{"compound": "TiN (100), bare", "system": "reaction [C2H5S]* + Ru(EtCp)2 → EtCp* + [C2H5S]Ru(EtCp) (Ru(EtCp)2 = bis(ethylcyclopentadienyl)ruthenium) at a full inhibitor layer of ethanethiol (bound by EtSH → C2H5S* + ½ H2; 5.0 per nm²), less one molecule per cell,, A = 1.78 nm² per cell", "method": "optB88-vdW//r2SCAN+rVV10", "remark": "not checked against measurements; from a constrained structure, not a true saddle", "transition-state level, with the zero of energy at the separated reactants [eV]": 1.12, "activation barrier from the adsorbed state [eV]": 2.29}
{"compound": "bare W(110)", "system": "reaction Hf(OiPr)4 → C12H27HfO4* + H* (by C-H scission; Hf(OiPr)4 = tetraisopropoxohafnium) at a full inhibitor layer of aniline (bound by aniline → C6H6N* + ½ H2; 2.7 per nm²), 1.48 nm² cell", "method": "optB88-vdW//r2SCAN+rVV10", "remark": "not checked against measurements", "transition-state level, with the zero of energy at the separated reactants [eV]": -0.06, "activation barrier from the adsorbed state [eV]": 1.57, "shift of the transition-state energy by the inhibitor, inhibited less uninhibited surface, each at its best site [eV]": 2.81, "energy of the adsorbed products relative to the separated reactants [eV]": -0.94}
{"compound": "pristine Ru(0001)", "system": "reaction Ru(tmm)(CO)3 → Ru(tmm)(CO)2* + CO* (Ru(tmm)(CO)3 = tricarbonyl(trimethylenemethane)ruthenium) at a full inhibitor layer of octylphosphonic acid (bound by OctPO3H2 → PC8H18O3* + ½ H2; 5.7 per nm²), less one molecule per cell,, A = 1.57 nm² per cell", "method": "rev-vdW-DF2//r2SCAN+rVV10", "remark": "not checked against measurements; from a constrained structure, not a true saddle; the inhibitors move aside, over an unknown barrier; the reference layer relaxed to a lower form", "transition-state level, with the zero of energy at the separated reactants [eV]": 4.73, "activation barrier from the adsorbed state [eV]": 5.28, "shift of the transition-state energy by the inhibitor, inhibited less uninhibited surface, each at its best site [eV]": 8.07}
{"compound": "bare Cu(111)", "system": "reaction [C4H7O2]* + HfCp(NMe2)3 → NMe2* + [C4H7O2]Hf(C5H5)(NMe2)2* (HfCp(NMe2)3 = (cyclopentadienyl)tris(dimethylamido)hafnium) at a full inhibitor layer of butanoic acid (bound by nPrCOOH → C4H7O2* + ½ H2; 6.1 per nm²), less one molecule per cell,, 1.48 nm² cell", "method": "optB88-vdW//r2SCAN+rVV10", "remark": "not checked against measurements; a structure isn't fully relaxed; a surface atom is drawn up, over an unknown barrier; from a constrained structure, not a true saddle", "transition-state level, with the zero of energy at the separated reactants [eV]": 2.83, "activation barrier from the adsorbed state [eV]": 3.67}